DFT results

r²SCAN gives Mn substituting for Si at the (131) twin boundary in C54 TiSi2 (substituting on the most open Si site, one solute atom per 0.73 nm², with a the shortest axis and c the longest) (remark: not checked against measurements) a bulk-to-segregation-site energy difference for the solute, substitutional in bulk TiSi₂ as reference (negative = exothermic segregation) of -0.72 eV.